Simulation summary

La2SiO5 [P21/c], (10-1) surface by band alignment (HSE06, as a correction to r2SCAN) => HSE06 conduction band offset relative to GaN 2.49 eV, HSE06 VBO for holes coming from GaN 0.52 eV, HSE06 barrier min(Φ$_{e}$, Φ$_{h}$) for injection from GaN at the most stable surface 0.52 eV
Er$_{2}$Sr$_{3}$O$_{5}$Cl$_{2}$ (001) surface [I4/mmm, tetragonal], atoms: as cut by r2SCAN meta-GGA (remark: 4f levels left out) => semilocal IP 6.03 eV, depth of the conduction band minimum below the vacuum level in semilocal DFT 1.97 eV
Ti2GeO6 [P-31m] by r2SCAN+U+rVV10 => calculated energy gap 1.85 eV
Sc2RuAl3 [P63/mmc], (21-30) surface by r2SCAN meta-GGA => work function Φ 3.79 eV
ordered Sr$_{0.5}$Ca$_{0.5}$AlSiN$_{3}$ [P1, triclinic] by HSE06+D3 => heat of formation -1.50 eV atom⁻¹
PrScSi [I4/mmm] by r2SCAN+rVV10 => density 4.80 g/cc, E$_{hull}$ (compound itself excluded from the hull) -29 meV/atom, electronic density of states at the Fermi level N(E$_{F}$) 0.51 per eV per atom
CaGeN2 [I-42d], (110) surface by r2SCAN+rVV10 => depth of the conduction band minimum below the vacuum level in semilocal DFT 1.04 eV, semilocal IP 4.56 eV
RuCa$_{4}$N$_{4}$ [P$\bar{1}$, triclinic] by r2SCAN meta-GGA => density 3.86 g/cc, E$_{hull}$ (compound itself excluded from the hull) 95 meV/atom, cohesive energy 4.53 eV atom⁻¹